Computed values

Compound & Space group & Case & experiment & Method & Computed band gap [eV] \\
\hline
orthorhombic B4 V1 W1 & Pmmm, #47 & uniaxial strain ε = +1% along [100] & - & r²SCAN & 0.00 \\
cubic Bi2 Cd1 Sn1 & Fm-3m, #225 & pressurized to 1.5 GPa & - & HSE06 & 0.00 \\
tetragonal Hg1 Pt6 Ti1 & P4/mmm, #123 & - & - & rMS-RPBEl & 0.00 \\
rhombohedral Se2 Zr1 & R-3m, #166 & - & Se2 Zr1 (P-3m1): band gap = 1.2 eV & rSCAN & 0.59 \\
Fe13Ge3 & Pm-3m & -3% uniaxial strain along [111] & - & HSE12s & 0.00 \\
tetragonal Si1 Zr2 & I4/mcm, #140 & uniaxial strain ε = -1.2% along [110] & unstrained Si1 Zr2 (tetragonal, I4/mcm): band gap = 0 eV (metallic, no gap) & r²SCAN & 0.00 \\
monoclinic S2 Se1 Sn1 Te1 Zr1 & Cm, #8 & - & - & r²SCAN & 0.00 \\
tetragonal As1 P3 Sb4 Sc8 & I4/mmm, #139 & - & - & HSE03 & 0.00 \\
rhombohedral Al1 Cr2 O6 Sc1 & R3, #146 & - & - & M06 & 4.36 \\
rhombohedral Al1 B4 N3 P2 & R3m, #160 & - & - & TM & 0.37 \\
monoclinic Cd1 Cu4 Ge2 S2 Se6 Zn1 & Cm, #8 & - & - & CAM-B3LYP & 3.69 \\
trigonal As2 La1 Li3 & P-3m1, #164 & - & - & vdW-DF-cx & 0.51 \\
HI3 & P21/m & at 1.5 GPa & - & PBEsol+D3 & 0.43 \\
zinc-blende SiGe & F-43m & +2% uniaxial strain along [001], other dimensions held & Si0.5Ge0.5 (alloy, amorphous): optical gap = 1.43 eV (film, hydrogenated a-Si,Ge:H, about 50 at.% Ge, magnetron sputtered, Tauc plot) & OFR2 & 0.58 \\
monoclinic Cd3 Mg2 S1 Te4 & Cm, #8 & - & - & PBEsol+D3(BJ) & 1.04 \\
2H-TaS2 & P63/mmc & - & - & HSE06+D3(BJ) & 0.00 \\
rhombohedral Ba1 La1 N1 O1 & R3m, #160 & - & - & HSE06 & 1.94 \\
trigonal Se1 Sn3 Te2 & P-3m1, #164 & - & - & LAK & 0.00 \\
monoclinic O3 V2 & C2/m, #12 & - & O3 V2 (phase not stated): band gap = 0.6 eV (approximate, insulating phase below about 150 K) & HSE06 & 0.00 \\
cubic Ba1 Ni1 O6 Sb1 Sr1 & F-43m, #216 & biaxial ε$_{∥}$ = +2%, (001) plane & - & r²SCAN & 0.00 \\
BaRu2SiP & I4mm & - & - & TASK & 0.00 \\
ThZrTiO6 & Cm & +1.6% uniaxial strain along [100] & - & DD-RSH-CAM+SOC & 6.36 \\
orthorhombic Ba1 Ca1 Mg4 Sb4 & Cmmm, #65 & - & - & LDA & 0.24 \\
tetragonal Au1 V1 Zr2 & P4/mmm, #123 & - & - & AM05 & 0.00 \\
tetragonal Br2 Cs1 H1 & I4/mcm, #140 & +2.25% [110]/[001] shear strain & - & DD-r2SCANH & 7.34 \\
TaVCo2 & P21/m & at 12 GPa & - & LDA & 0.00 \\
tetragonal ordered Pt$_{3}$Al$_{0.5}$In$_{0.5}$ & I4/mmm, #139 & - & - & HSE06 & 0.00 \\
trigonal Ga1 In7 Se5 Te3 & P3m1, #156 & biaxial ε$_{∥}$ = -1.5%, (0001) plane & - & HSE06+D3 & 0.84 \\
orthorhombic Cr1 Ru1 Sb2 & Pmc2$_{1}$, #26 & +−+− spin arrangement & - & r²SCAN & 0.00 \\
orthorhombic Be1 Cu2 Pb1 Se4 & Ama2, #40 & +1.5% [010]/[001] shear strain & - & r²SCAN & 0.00 \\
monoclinic As1 O16 P3 Sc2 V2 & Cm, #8 & ↑↓↑↓ spin stacking of (001) planes & - & r2SCAN0 & 4.75 \\
rhombohedral O3 Pb1 Zr1 & R-3, #148 & - & - & evGW0@r2SCAN & 4.25 \\